First-principles data

1. Mo4SSe5Te2 (Pm), -2.25% uniaxial strain along [010], other dimensions held: DFT (LDA) conduction-band effective mass 0.52 m0
2. MgCaO2 (R-3m): GLLB-SC conduction-band effective mass 0.43 m0
3. BaSrHfZrO6 (P2/m), at 6 GPa: DFT (LDA) conduction-band effective mass 0.48 m0
4. beta-lithium sulphate, uniaxially strained by -2.25% along [010]: DFT (r2SCAN) conduction-band effective mass 0.63 m0
5. Tl2Y2S3O (Pm), +2% biaxial strain parallel to (001): DFT (PBEsol) conduction-band effective mass 0.67 m0
6. CdHgZnTe3 (Cc): DFT (PBE) (remark: doubtful: the gap is so narrow that the bands may be inverted) conduction-band effective mass 0.02 m0
7. Na3NbO8 (I-42m): DFT (PBEsol) conduction-band effective mass 2.21 m0
8. CdZnSeTe (P3m1), +2.25% biaxial strain parallel to (11-20): DFT (PBE) conduction-band effective mass 0.06 m0
9. HfSi3C4 (P3m1): DFT (LDA) conduction-band effective mass 0.40 m0
10. AlGa3N4 (Pmm2): PBE+D3(BJ) conduction-band effective mass 0.18 m0
11. HfSiC2 (P3m1): DFT (LDA) conduction-band effective mass 0.34 m0
12. Pb2ZrSnO6 (I4/m): optB88-vdW conduction-band effective mass 0.32 m0